Formula, Symmetry, System, Theory, Remark, Result
ordered Ga0.875Al0.125N, Cm, -, HSEsol, -, calculated maximum bandgap in the neighbourhood of the Fermi energy 3.428 eV; calculated HOMO-LUMO energy gap ΔEHL 3.428 eV
InAlGa2O6, R3, -, PBEsol+D3(BJ), doubtful: it includes the strain energy of another functional's geometry, enthalpy of formation -2.19 eV per atom
ordered In0.75Ga0.25Se, Pm, -, SevenNet-0+D3(BJ) (machine-learned potential), -, lowest zone-center optical phonon frequency (negative if imaginary) 31.98 1/cm
Al6As2PSb3, Cm, -, PBE, doubtful: it includes the strain energy of another functional's geometry, enthalpy of mixing ΔH_mix from the R3m end members Al2AsSb and Al2PSb -0.458 meV per atom
Ti2N2O(110) surface, Cmc21, 5.1 Å thick film, PBE, -, calculated direct band gap 2.267 eV
SrSnP(100) surface, P4/nmm, 6.5 Å thick film, LDA, doubtful: it includes the strain energy of another functional's geometry, surface energy γ 0.87 J/m2
InGa3Al2N6, Cm, -, r2SCAN, doubtful: it includes the strain energy of another functional's geometry, enthalpy of formation -0.84 eV per atom
SnSi5C4Ge2, P3m1, -, PET-OMAD-S (machine-learned potential), -, GH 64.62 GPa; Young's modulus (Voigt–Reuss–Hill average) 166.2 GPa; stiffness matrix element C11 203.9 GPa; stiffness matrix element C12 76.75 GPa; stiffness matrix element C13 83.25 GPa; stiffness matrix element C33 286.4 GPa